DFT results

Formula & Symmetry & Case & measured & Method & Remark & E$_{vac}$ − E$_{VBM}$ [eV] \\
\hline
PbGeAs2 & Cm & sheet, 1 layer & - & r²SCAN & doubtful & 5.17 \\
ferroelectric LiTaO$_3$ & - & (11$\bar{2}$0) facet, 10.3 Å thin film & - & HSE06@PBE & - & 8.01 \\
In$_2$NAs & Pmn2$_1$, No. 31 & (100) facet, 7.8 Å thin film & - & rSCAN & - & 5.38 \\
TaNO & C2/m, No. 12 & (100) facet, 6.2 Å thin film & - & PW91 & - & 7.42 \\
ordered In$_{0.5}$Al$_{0.5}$P$_{0.5}$Sb$_{0.5}$ & R3m, No. 160 & (11$\bar{2}$0) facet, 4.2 Å thin film & - & GGA-PBE & - & 5.34 \\
TiSnSe$_4$ & Imma, No. 74 & (110) facet, 10.4 Å thin film & - & GGA-PBE & - & 5.68 \\
GeSi$_5$ & Imm2, No. 44 & (010) facet, 11.6 Å thick hydrogen-passivated film & - & PBE0@PBE & - & 5.25 \\
Al$_5$NP$_4$ & Imm2, No. 44 & (100) facet, 5.6 Å thin film & - & GGA-PBE & - & 5.35 \\
hexagonal GaTe & P6$_3$/mmc, No. 194 & isolated sheet, 3-layer slab & GaTe (C2/m): ionisation energy = 4.95 eV & r2SCAN+D3(BJ) & - & 4.92 \\
Si3H & - & sheet, with F for the outermost H & - & TPSS & - & 6.42 \\
Bi4S3Se3 & Pm & sheet, 2 layers & - & LDA & doubtful & 5.57 \\
diamond cubic Si & Fd$\bar{3}$m, No. 227 & (110) facet, 5.8 Å thick hydrogen-passivated film & - & HSE06@PBE & - & 5.23 \\